DFT results

Within r²SCAN, a Se(O) center (next to 4 Y) in rhombohedral Mo1 O12 Y6 (R-3) (1 out of 36) is found to have a unit-cell edge length a of 9.836 Å, a c of 9.382 Å, a mean dopant-site bond length (CN = 4) of 2.666 Å and a change in average atomic volume of 2.899 %.

A Pb(In) center (site 1 of 3) in triclinic Al1 Cu4 In3 Se8 (P1) (1 out of 6) was studied in HSE, where its substitution energy equals 1.6 eV.